tetragonal Nb-Pd compound Nb8Pd in I4/mmm, neutral antisite palladium on the niobium sublattice (8-fold site), 27-atom supercell
functional: DFT (r2SCAN)
density of states N(E) averaged over approximately EF ± 0.4 eV: 0.935 states/eV per atom

rhombohedral Sc-Pd-Cu-Ni compound ScPdCu3Ni in R3m
functional: optPBE-vdW
formation energy from the elements: -0.37 eV/atom

monoclinic barium lanthanum oxide (Ba3LaO4) in C2/m, (0 1 0) slab, t_film = 3.8 Å
functional: DFT (PBEsol)
workfunction: 2.19 eV

monoclinic Fe-Pt-Pd compound Fe2Pt5Pd5 in C2/m, zinc at the palladium position (next to 2 Fe, 4 Pd and 6 Pt), sublattice concentration 1/15
functional: DFT (r2SCAN)
density of states N(E) averaged over approximately EF ± 0.4 eV: 0.741 states/eV per atom
degree of spin polarisation around EF: -18.07 %
cell spin magnetic moment: 29.82 Bohr magnetons
largest single-site spin moment (m_max): 3.564 Bohr magnetons

orthorhombic Au4 Cu2 Pb1 Te8 Zr1 in Amm2
functional: DFT (PBEsol)
density of states N(E) averaged over approximately EF ± 0.4 eV: 0.529 states/eV per atom
highest Γ-point phonon frequency of the simulation cell: 203.0 cm-1
energy of mixing ΔE_mix (reference states: Au2CuPbTe4 and Au2CuZrTe4, both in space group I-42m): 1.591 meV/atom

WMo3Se7Te in Pm, neutral Mo vacancy (next to 6 Se), 24-atom cell, from the pure elements
functional: DFT (LDA)
remark: doubtful: it includes the strain energy of another functional's geometry
E_form: 5.09 eV

tetragonal barium silver indium selenide (BaAg2InSe4) in I-42m, neutral barium-site vacancy, 32-atom supercell, referenced to the pure elements
functional: PET-OMAD-S (machine-learned potential)
E_form: 5.94 eV

trigonal sodium strontium copper fluoride (NaSrCuF6) in P312, neutral argon interstitial defect, 27-atom supercell, referenced to the pure elements
functional: hybrid DFT (HSE06)
remark: doubtful: it includes the strain energy of another functional's geometry
E_form: 1.66 eV